First-principles data

* diamond cubic Si, pair made of Zn at a substitutional site and Zn at a substitutional site (ZnSi–ZnSi), charge +1, spin 1/2, about C2h symmetry, nucleus: Si with 4 Si at 2.35 to 2.36 Å, 3.79 Å from the atom with the most spin, mean of 4 alike: PBEsol on HSE06 geometries (remark: probably depends on the cell's size; sensitive to the k-mesh) ∫(ρ↑ − ρ↓) dV over the atom's Voronoi cell 0.016 electrons